DFT results

Crystal & System & Theory & Si-O distance (bond to the leaving group) [Å] & Magnitude of the imaginary frequency [cm-1] \\
\hline
the third transition state in the aqueous cleavage of the Si-O bond of Si(OH)2-O in the ring Si(OH)2O(SiH2O)4 (a cluster model of SiO2) by HF with H3O⁺ & 3 further explicit waters, etchant at 1 mol/L, its parts already together, associative path; at this point: 2 H transfers & B3LYP-D4/C-PCM & 1.826 & 464 \\